DFT results

ordered NiSi0.25Ge0.75 (space group Pm, monoclinic) was studied in DFT-PBEsol, where its average Ni-site bond length (10 nearest neighbors) equals 2.528 Å.

Within DFT-PBE, Pd2Ni2Si3Ge (space group Pm, monoclinic) is found to have an average Ni-site bond length (10 nearest neighbors) of 2.612 Å.

Within DFT-PBE, Pt7NiSi8 (space group Pm, monoclinic) is found to have an average Ni-site bond length (10 nearest neighbors) of 2.617 Å.

Within DFT-PBE, Al8Ni2PtRu (space group C2, monoclinic) is found to have an average Ni-site bond length (10 nearest neighbors) of 2.560 Å.

Within DFT-PBE, Ni4GeSi3 (space group Pm) is found to have an average Ni-site bond length (10 nearest neighbors) of 2.518 Å.